Simulation summary

Formula & Case & Method & Remark & Result \\
\hline
atomic Al adsorbed on Al-terminated γ-TiAl(110) & - & rev-vdW-DF2 & this method missed its lab check & formation energy against Al(s) 0.23 eV \\
Ti(CH3CH(CH3)O)3 adsorbed on Si/Ti-terminated Ti5Si3(0001) & - & optB88-vdW//rev-vdW-DF2 & the same calculation in rev-vdW-DF2 missed its lab check; the program warned about an electronic state & E$_{f}$ (vs. Ti(s), CH$_{4}$(g), H$_{2}$O(g), H$_{2}$(g)) -0.88 eV \\
C2 adsorbed on Si-terminated CoSi2(111) & - & r2SCAN+rVV10//rev-vdW-DF2 & the same calculation in rev-vdW-DF2 missed its lab check & E$_{f}$ (vs. CH$_{4}$(g), H$_{2}$(g)) 4.39 eV \\
Al(hfac)(CH3) adsorbed on Cu(111) & hfac: hexafluoroacetylacetonate & rev-vdW-DF2 & this method missed its lab check & ΔE$_{form}$, energy zero set by solid Al and CH$_{4}$, H$_{2}$O, HF and H$_{2}$ gases 7.59 eV \\
V_O filled by one H in amorphous Ga-Zn-O, Ga:Zn = 1:5 & mean over sites, Fermi level at the conduction band minimum, against ½O2 and ½H2 & HSE06 (relaxed in HSE06) & a learned potential made the glass; not checked against measurements; some of its traps are shallow in r2SCAN, and may ionise in a larger cell & ΔE$_{f}$ (charge -1) 4.29 eV \\
O vacancy near the o-Hf$_{0.5}$Zr$_{0.5}$O$_{2}$(100)/a-SiO$_{2}$ interface & 0.6 Å into the amorphous SiO2 from interface 1, at a site bonded to 1 Hf + 1 Si, Fermi level at the VBM of orthorhombic Hf0.5Zr0.5O2, against O2 molecules & DFT (r2SCAN) & one site in one model; includes a wider rearrangement of the stack; not converged with the cell's size; not checked against measurements & ΔE$_{f}$, charge state +2 -1.41 eV \\
CH$_{3}$C(CH)CHC(CH$_{3}$)CH$_{2}$O/Ru(0001) adsorption system & - & RPBE//rev-vdW-DF2 & the same calculation in rev-vdW-DF2 missed its lab check & formation energy referenced to gas-phase CH$_{4}$, H$_{2}$O and H$_{2}$ 7.80 eV \\
SiOCH(CH$_{3}$)$_{2}$(ads) on the mixed Si–Ti termination of C54-TiSi$_{2}$(131) (unit cell edges a < b < c) & - & RPBE//rev-vdW-DF2 & the same calculation in rev-vdW-DF2 missed its lab check & formation energy relative to CH$_{4}$(g), H$_{2}$O(g), SiH$_{4}$(g) and H$_{2}$(g) 1.31 eV \\
CH$_{3}$CH$_{2}$C/Co(0001) adsorption system & - & optB88-vdW//rev-vdW-DF2 & the same calculation in rev-vdW-DF2 missed its lab check & E$_{f}$ (vs. CH$_{4}$(g), H$_{2}$(g)) 1.85 eV \\
F on O's site in amorphous In-Ga-Zn oxide (In:Ga:Zn = 3:1:1) & at an O site originally bonded to Zn at 1.92 Å, In at 2.06 Å, In at 2.08 Å, Fermi level at the conduction band minimum, against ½F2 and ½O2 & hybrid DFT (HSE06) & a learned potential made the glass; not checked against measurements; one site in one model; the ion has left its site, so it's more like an interstitial near a neutral vacancy & ΔE$_{f}$ (charge -1) -0.24 eV \\
SiH$_{3}$SiH$_{2}$SiH$_{2}$ adsorbed on the O-precovered (12.1 nm⁻²), Si-terminated (112) surface of tetragonal MoSi$_{2}$ & 1.24 nm² cell & rev-vdW-DF2 & this method missed its lab check on clean surfaces; the surface itself rearranges; the layer has a lower arrangement that the search missed; may include a further rebuilding of the surface & E$_{f}$ (vs. SiH$_{4}$(g), H$_{2}$(g)) -0.48 eV; E$_{ads}$ − E$_{ads}$(clean surface), positive if weaker 0.54 eV \\
BOC(CH$_{3}$)(CHC(CH$_{3}$)(O)) surface species on Mo(321) & - & RPBE//rev-vdW-DF2 & the same calculation in rev-vdW-DF2 missed its lab check; some starts fell apart, so it may be short-lived & formation energy relative to BH$_{3}$(g), H$_{2}$O(g), CH$_{4}$(g) and H$_{2}$(g) 3.39 eV \\
Ni-terminated δ-Ni$_{2}$Si(100) (axes b < a < c) with adsorbed cyclo[C(CHCH$_{2}$)CHCHCHCH] & - & RPBE//rev-vdW-DF2 & the same calculation in rev-vdW-DF2 missed its lab check & E$_{f}$ (vs. CH$_{4}$(g), H$_{2}$(g)) 8.31 eV \\
Sc(CH3)Cl2 adsorbed on Al/Sc-terminated Al3Sc(111) & - & RPBE//rev-vdW-DF2 & the same calculation in rev-vdW-DF2 missed its lab check & E$_{f}$ (vs. Sc(s), CH$_{4}$(g), HCl(g), H$_{2}$(g)) -3.56 eV \\
TiCp(NH) adsorbed on N/Ti-terminated TiN(100) & - & rev-vdW-DF2 & this method missed its lab check & E$_{f}$ (vs. Ti(s), CH$_{4}$(g), NH$_{3}$(g), H$_{2}$(g)) 3.57 eV \\
oxygen interstitial (O_i) in a-In-Ga-Zn-O with In:Ga:Zn = 1:3:6 & at a site where it rests at charge 0 as a peroxide ion, with O bonded to Zn at 1.96 Å, Zn at 1.98 Å, and O bonded to Zn at 2.01 Å, Zn at 2.07 Å, Fermi level at the conduction band minimum, against ½O2 & DD-PBE0 & a learned potential made the glass; not checked against measurements, and a related check on crystals missed; one site in one model; includes a lasting rearrangement of the glass & ΔE$_{f}$ (charge 0) 0.80 eV \\
CCHCHC on the mixed aluminum/iridium-terminated IrAl (110) surface & - & r2SCAN+rVV10//rev-vdW-DF2 & the same calculation in rev-vdW-DF2 missed its lab check & E$_{f}$ (vs. CH$_{4}$(g), H$_{2}$(g)) 5.66 eV \\
interstitial O in amorphous In-Zn oxide (In:Zn = 2:1) & at a site where it rests at charge 0 as a peroxide ion, with O bonded to In at 2.17 Å, In at 2.18 Å, and O bonded to In at 2.14 Å, In at 2.26 Å, Fermi level at the conduction band minimum, against ½O2 & DFT (r2SCAN) & a learned potential made the glass; not checked against measurements, and a related check on crystals missed; a single hole may be bound too weakly; one site in one model & ΔE$_{f}$ (charge -1) 0.33 eV \\
Cl on O's site in amorphous In-Ga-Zn oxide (In:Ga:Zn = 1:2:1) & at an O site originally bonded to Zn at 1.93 Å, Zn at 1.94 Å, Zn at 2.01 Å, Ga at 2.02 Å, Fermi level at the conduction band minimum, against ½Cl2 and ½O2 & DFT (r2SCAN) & a learned potential made the glass; not checked against measurements; one site in one model; in a larger cell the conduction band may take its electrons & ΔE$_{f}$ (charge -1) 3.06 eV \\
fluorine substituting for oxygen in amorphous Ga$_{2}$O$_{3}$ & at an O site originally bonded to Ga at 1.86 Å, Ga at 1.86 Å, Ga at 1.91 Å, Fermi level at the conduction band minimum, against ½F2 and ½O2 & hybrid DFT (HSE06) & a learned potential made the glass; not checked against measurements; one site in one model; includes a lasting rearrangement of the glass & ΔE$_{f}$ (charge -1) 0.11 eV \\
AlH$_{3}$Br/W(110) adsorption system & - & RPBE//rev-vdW-DF2 & the same calculation in rev-vdW-DF2 missed its lab check & formation energy relative to Al(s), HBr(g) and H$_{2}$(g) -3.50 eV \\
SiH$_{2}$OC(CH$_{3}$)(CHC(CH$_{3}$)(O)) adsorbed on Ni/Si-terminated NiSi(111) & - & RPBE//rev-vdW-DF2 & the same calculation in rev-vdW-DF2 missed its lab check & formation energy relative to CH$_{4}$(g), H$_{2}$O(g), SiH$_{4}$(g) and H$_{2}$(g) 5.42 eV \\
interstitial Cl in amorphous In-Ga oxide (In:Ga = 1:1) & at a site where it rests at charge -1 as a chloride ion, with Cl bonded to Ga at 2.40 Å, Ga at 2.57 Å, In at 2.60 Å, Fermi level at the conduction band minimum, against ½Cl2 & DD-PBE0 & a learned potential made the glass; not checked against measurements; one site in one model & ΔE$_{f}$ (charge -1) -0.98 eV \\
missing C atom near the interface of SiO$_{2}$ on the polar faces of 4H-SiC & 3.1 Å into the 4H-SiC from interface 2, the C face, (000-1), of 4H-SiC against SiO2, at a site bonded to 4 Si, Fermi level at the VBM of 4H-SiC, against graphite & HISS & one site in one model; the carrier is trapped on other atoms nearby; not checked against measurements & ΔE$_{f}$, charge state 0 4.88 eV \\